First-principles data

- amorphous InGaZnO₄ with an areal OH density of 6.9 groups/nm², reaction O-H* + AlMe3 → O-AlMe2* + CH4 (first ligand exchange), in-plane supercell area 1.16 nm²: r2SCAN+rVV10 (remark: one patch of a glass that a learned potential made) d(H–C) at the TS (bond formed) 1.36 Å, d(Al–O) at the TS (bond formed) 2.95 Å, TS bond length of the O–H bond that is cleaved 1.27 Å, TS bond length of the Al–C bond that is cleaved 2.14 Å, lower bound on the size of the imaginary frequency along the reaction coordinate at the TS 985 cm-1